Si7C [Cm, monoclinic], neutral Si vacancy (site 3 of 7), 32-atom host supercell by DFT-PBEsol → maximum host-atom displacement Δr_max 0.719 Å
RbMg2AsSe [I-4m2, tetragonal], neutral Rb interstitial, -1% biaxial strain in the (001) plane of the ordered structure, 25-atom supercell by DFT-PBEsol → maximum host-atom displacement Δr_max 1.432 Å
NbSiC2 [P63mc, hexagonal], neutral O in an interstitial position, 32-atom host supercell by DFT (r2SCAN) → maximum host-atom displacement Δr_max 0.103 Å
cubic indium nitride, neutral Cu in an interstitial position, 32-atom host supercell by DFT (r2SCAN) → maximum host-atom displacement Δr_max 0.118 Å
Mg2GeSiO6 [R3, rhombohedral], neutral O interstitial, 40-atom host supercell by DFT-PBE → maximum host-atom displacement Δr_max 0.832 Å
silver tin lead oxide (Ag5SnPbO6) [P312, trigonal], neutral Pb interstitial, 26-atom host supercell by DFT (r2SCAN) → maximum host-atom displacement Δr_max 1.487 Å
CGe4Si7 [Cm, monoclinic], neutral Ge interstitial, 36-atom host supercell by DFT (r2SCAN) → maximum host-atom displacement Δr_max 2.063 Å
Nb2W2S7Se [P3m1, trigonal], neutral Nb interstitial, 36-atom host supercell by PBE+D3(BJ) → maximum host-atom displacement Δr_max 1.431 Å
CrSi2 [I4/mmm], neutral H interstitial, 27-atom cell by DFT-PBE → maximum host-atom displacement Δr_max 0.159 Å
KMgBi intermetallic [P4/nmm, tetragonal], neutral O in an interstitial position, 24-atom host supercell by DFT (r2SCAN) → maximum host-atom displacement Δr_max 0.430 Å
hafnium titanium zirconium oxide (HfTiZr2O8) [C222, orthorhombic], neutral Ti interstitial, 36-atom host supercell by DFT-PBEsol → maximum host-atom displacement Δr_max 0.589 Å
Pd2Si [P31m], neutral H interstitial, 27-atom cell by DFT-PBEsol → maximum host-atom displacement Δr_max 0.201 Å
Nb (niobium) [Im-3m, cubic], neutral H in an interstitial position, 32-atom host supercell by DFT-PBE → maximum host-atom displacement Δr_max 0.074 Å
double perovskite barium magnesium tungstate [Fm-3m, cubic], neutral Mg interstitial, 30-atom host supercell by DFT-PBEsol → maximum host-atom displacement Δr_max 0.550 Å
wurtzite CuI [P63mc], neutral H interstitial, 36-atom cell by DFT-PBEsol → maximum host-atom displacement Δr_max 0.906 Å
MoN (molybdenum mononitride) [P63/mmc, hexagonal], neutral H in an interstitial position, 32-atom host supercell by DFT-PBEsol → maximum host-atom displacement Δr_max 0.079 Å
perovskite barium stannate, neutral Sn interstitial, 35-atom host supercell by DFT-PBEsol → maximum host-atom displacement Δr_max 1.171 Å
yttrium hafnium titanium oxide (Y2HfTiO7) [Cm, monoclinic], neutral Li in an interstitial position, 33-atom host supercell by DFT-PBEsol → maximum host-atom displacement Δr_max 0.232 Å
tungsten molybdenum oxide (W3MoO12) [P4, tetragonal], neutral O vacancy (site 5 of 6), 32-atom host supercell by DFT-PBEsol → maximum host-atom displacement Δr_max 0.510 Å
HfSnSi2O8 [I-4m2], neutral H interstitial, 36-atom cell by DFT-PBE → maximum host-atom displacement Δr_max 0.442 Å
SnPN3 [Amm2, orthorhombic], neutral Cu in an interstitial position, 30-atom host supercell by DFT-PBE → maximum host-atom displacement Δr_max 0.380 Å
BaTiSi3O9 [P-6c2], neutral H interstitial, 28-atom cell by DFT (r2SCAN) → maximum host-atom displacement Δr_max 0.300 Å
Nb2Cr2CN [P21/m, monoclinic], neutral Cr vacancy (next to 1 C), 24-atom host supercell by DFT (r2SCAN) → maximum host-atom displacement Δr_max 0.091 Å
YB6 [Pm-3m], neutral C interstitial, 28-atom cell by DFT (r2SCAN) → maximum host-atom displacement Δr_max 0.409 Å